According to r²SCAN+rVV10, Pd substituting for Ca in CaCu2O3 (Pmmn) (1 in 8) has a density of states within about 0.4 eV of the Fermi level of 0.311 states/eV per atom.

At the GGA-PBEsol level, Ni substituting for Mn (site 2 of 2) in Mn6GaGe (P-6m2) (1 in 18) (remark: doubtful: the cells may be in different spin or electronic states, so their differences needn't come from the stated change) shows a density of states within about 0.4 eV of the Fermi level of 1.118 states/eV per atom, a spin polarisation near the Fermi level of 26.35 %, a net spin moment of the cell of 18.89 μB and a largest spin moment on one atom of 2.158 μB.

According to DFT-LDA, BaAuO2 (No. 194) has a density of states within about 0.4 eV of the Fermi level of 1.099 states/eV per atom.

At the optB88-vdW level, ScHf2Pt2 (No. 127) shows a density of states within about 0.4 eV of the Fermi level of 0.941 states/eV per atom.

At the DFT-LDA level, a neutral vacant titanium site (next to 4 O) in Ti8CO4 (No. 115) (26-atom cell) shows a density of states within about 0.4 eV of the Fermi level of 0.674 states/eV per atom.

According to rVV10, a hafnium-on-niobium substitution (site 3 of 3) in 4Ha-NbSe2 (1 in 12) has a density of states within about 0.4 eV of the Fermi level of 0.744 states/eV per atom.

At the r2SCAN meta-GGA level, Hf3N (P6322) (remark: doubtful: the average over energy may be far from the value at the Fermi level itself, and can even change the other way) shows a density of states within about 0.4 eV of the Fermi level of 0.444 states/eV per atom.

At the MGGAC level, a neutral vacant palladium site (site 8 of 8) in Pd4Au2Ag (No. 1) (28-atom cell) shows a density of states within about 0.4 eV of the Fermi level of 0.881 states/eV per atom.

At the GGA-PBEsol level, FeAl2 (No. 227) shows a density of states within about 0.4 eV of the Fermi level of 0.656 states/eV per atom.

According to HSE06 hybrid DFT, Nb2S (No. 12) has a density of states within about 0.4 eV of the Fermi level of 0.440 states/eV per atom.

According to DFT-LDA, Ba2RuFeO6 (No. 225) (remark: not the ground state; doubtful) has a density of states within about 0.4 eV of the Fermi level of 0.520 states/eV per atom, a spin polarisation near the Fermi level of 25.49 % and a largest spin moment on one atom of 3.529 μB.

According to r2SCAN meta-GGA, the neutral silicon self-interstitial in MoSiC2 (No. 160) (28-atom cell) (remark: doubtful: the average over energy may be far from the value at the Fermi level itself, and can even change the other way) has a density of states within about 0.4 eV of the Fermi level of 0.410 states/eV per atom.

At the MS2 level, Ni2Cu4Al9 (No. 164) shows a density of states within about 0.4 eV of the Fermi level of 0.227 states/eV per atom.

At the MGGAC level, a silicon-on-arsenic substitution in BaAg4As2 (No. 136) (1 in 8) shows a density of states within about 0.4 eV of the Fermi level of 0.219 states/eV per atom.

At the r²SCAN+D3(BJ)-ATM level, Sc3RhGa3Si2 (P31m) shows a density of states within about 0.4 eV of the Fermi level of 0.304 states/eV per atom.

At the rVV10 level, a neutral vacant tin site in SnPt3S4Se4 (No. 156) (48-atom cell) shows a density of states within about 0.4 eV of the Fermi level of 0.364 states/eV per atom.

At the SOGGA level, Ta3Nb3Mo2 (No. 166) shows a density of states within about 0.4 eV of the Fermi level of 1.085 states/eV per atom and an energy of mixing from Ta3Mo5 and Ta3Nb5 in the Im-3m structure of 14.82 meV/atom.

At the DFT-LDA level, a cobalt-on-iron substitution in LaFeSn3 (No. 107) (1 in 5) shows a density of states within about 0.4 eV of the Fermi level of 0.587 states/eV per atom.

At the vdW-DF2 level, a neutral vacant nitrogen site in TiNbAlN (No. 187) (32-atom cell) shows a density of states within about 0.4 eV of the Fermi level of 0.515 states/eV per atom.

At the GGA-PBEsol level, Hf3Ta2NbC6 (No. 2) shows a density of states within about 0.4 eV of the Fermi level of 0.274 states/eV per atom.

According to GGA-PBEsol, neutral antisite hafnium on the gallium sublattice in Hf2WGa2 (No. 127) (30-atom cell) has a density of states within about 0.4 eV of the Fermi level of 0.593 states/eV per atom.

According to HISS, a neutral vacant gallium site (4-fold site) in Ba2Pt4Ga3Sb (No. 21) (30-atom cell) has a density of states within about 0.4 eV of the Fermi level of 0.345 states/eV per atom.

According to SG4, Pt4Au5 (No. 139) has a density of states within about 0.4 eV of the Fermi level of 0.824 states/eV per atom.

At the optPBE-vdW level, Ru2Ni6InSi15 (Cm) shows a density of states within about 0.4 eV of the Fermi level of 0.268 states/eV per atom.

According to r²SCAN+SOC, Pt8PdAl2 (C2/m) has a density of states within about 0.4 eV of the Fermi level of 0.670 states/eV per atom.

At the BLYP level, an yttrium-on-lanthanum substitution (13-fold site) in Mg4La2RhAg (No. 38) (1 in 8) shows a density of states within about 0.4 eV of the Fermi level of 0.627 states/eV per atom.

According to r2SCAN meta-GGA, Mn3FeBC3 (No. 6) has a density of states within about 0.4 eV of the Fermi level of 0.443 states/eV per atom, a spin polarisation near the Fermi level of -22.96 %, a shear modulus (Hill average) of 105.2 GPa, a Young's modulus (Hill average) of 264.6 GPa, a largest spin moment on one atom of 2.632 μB and a Poisson's ratio (Hill average) of 0.257.

According to HSE06 hybrid DFT, a neutral vacant strontium site in SrFe2PAs (No. 107) (25-atom cell) has a density of states within about 0.4 eV of the Fermi level of 0.462 states/eV per atom.

According to r2SCAN meta-GGA, Nb2W5Mo5 (No. 12) has a density of states within about 0.4 eV of the Fermi level of 0.428 states/eV per atom.

At the HSE06 hybrid DFT level, Y3Ni2Zn (No. 123) shows a density of states within about 0.4 eV of the Fermi level of 0.514 states/eV per atom.

According to HSE06 hybrid DFT, a neutral vacant calcium site in CaAuAgIn (No. 216) (32-atom cell) has a density of states within about 0.4 eV of the Fermi level of 0.329 states/eV per atom.

According to HSE06 hybrid DFT, neutral antisite barium on the niobium sublattice in Ba3Nb4O12 (No. 229) (38-atom cell) has a density of states within about 0.4 eV of the Fermi level of 0.074 states/eV per atom.